Calculated properties

When CsRb2P (Fm-3m) is calculated with PBEsol+D3(BJ), the lowest optical phonon at the zone centre (negative if imaginary) is 72.88 cm⁻¹.
When Ga3BN3As (P3m1) is calculated with PBEsol, the lowest optical phonon at the zone centre (negative if imaginary) is 46.19 cm⁻¹.